Within optB86b-vdW, iridium disulphide (No. 164) is found to have a total magnetic moment per atom of 0.00 μB per atom.
Within HSEsol, strontium carbodiimide (No. 140) is found to have a formation energy per atom of -0.87 eV per atom. In experiments on SrCN2 (phase not stated), the formation enthalpy is -72.5 kcal/mol, or -0.786 eV/atom (298 K).
ZrPt2Sn3 (No. 115) was studied in r2SCAN+rVV10, where its formation energy per atom equals -0.77 eV per atom.
Within DFT (r2SCAN), LaInSbN (No. 160) is found to have a total magnetic moment per atom of 0.00 μB per atom.
Within r2SCAN+U, the (100) surface of Ba3Fe2Ta6O21 (C2/c) is found to have a specific surface energy of 1.04 J/m2.
Within DFT (r2SCAN), Sc3V6C8 (No. 157) is found to have a G of 166 GPa and an elastic modulus (E) of 398 GPa.
Within DFT (r2SCAN), Fe3B2 (No. 127) is found to have a calculated density of 7.11 g/cm3, a signed distance to the hull of all other phases (positive above) of -2 meV atom⁻¹, a crystal binding energy relative to isolated atoms of 5.53 eV per atom and a DOS(E_F) of 0.43 per eV per atom.
a (71-1)-oriented Ca3Nb4O12F2 surface (No. 15) was studied in DFT (r2SCAN), where its specific surface energy equals 0.89 J/m2.
Within band alignment in G0W0 (on r2SCAN's bands), a (0001)-oriented tristrontium diarsenate surface (No. 166) (remark: about 2.1 eV more on a face of like energy) is found to have an E_vac − E_VBM (G0W0, lowest-energy surface) of 6.59 eV and a G0W0 electron affinity of the most stable surface of -0.81 eV.
Within DFT (r2SCAN), Zn2PI (No. 122) is found to have a G of 21 GPa and an elastic modulus (E) of 54 GPa.
a (001)-oriented Zr2AgH3 surface (No. 129) was studied in the study of adsorption in BEEF-vdW (on RPBE's structures), where its BEEF-vdW ensemble uncertainty in the H adsorption energy equals 0.10 eV, its BEEF-vdW ensemble uncertainty in the N adsorption energy equals 0.36 eV and its σ_BEEF-vdW(ΔE_ads(H) − ΔE_ads(N)) equals 0.27 eV.
The (210) surface of Ti16Ru15Te (Fm-3m) was studied in DFT (r2SCAN), where its specific surface energy equals 2.57 J/m2.
Zn3BeAl8O16 (I-42d) was studied in DFT (r2SCAN), where its total magnetic moment per atom equals 0.00 μB per atom.
Within DFT (r2SCAN), Ti6Fe5In2 (I4/mmm) is found to have a bulk modulus K of 104 GPa.
CsLa3Ni8Ge8 (No. 13) was studied in DFT (r2SCAN), where its bulk modulus K equals 68 GPa.
The (11-20) surface of BaCN2 (R3c) was studied in DFT (r2SCAN), where its specific surface energy equals 0.24 J/m2.